| crystal | symmetry | system | functional | result |
|---|---|---|---|---|
| tetragonal B₂PdPt | I4̄m2, No. 119 | at 4.5 GPa | r2SCAN-L | near-Fermi-level density of states (DOS, window half-width ≈ 0.2 eV) 0.183 states/eV per atom; Fermi velocity averaged over the Fermi surface 5.601 10⁵ m/s |
| orthorhombic Al₄CuIrTa₄ | Amm2, No. 38 | - | HSE12 | near-Fermi-level density of states (DOS, window half-width ≈ 0.2 eV) 0.349 states/eV per atom |